Computed values

CdZnTe₂ (Cm), Al dopant on a Zn site (Al_Zn), Wyckoff site 2a, (x, y, z) = (0.75, 0, 0.25), atomic chemical potentials minimizing the defect formation energy by r2SCAN+rVV10 with HSE06 band edges -> formation energy (charge +1, Fermi level at VBM) -0.89 eV, formation energy (charge 0, Fermi level at VBM) 0.93 eV, formation energy (charge -1, Fermi level at VBM) 3.22 eV
V₃B₂(100) (P4/mbm), top layer a half-occupied layer of V, then B by r²SCAN -> workfunction 4.0 eV
Bi₄Ge₃O₁₂(110) (I4̄3d), top layer O, then a half-occupied layer of Bi, O and Ge by r²SCAN -> computed surface gap 3.24 eV
Ag₂BeSnSe₄ (I4̄), Se-site vacancy (V_Se), growth conditions giving the lowest defect formation energy by r2SCAN+rVV10 with HSE06 band edges (remark: further charges may be stable) -> formation energy (charge 0, Fermi level at VBM) 1.48 eV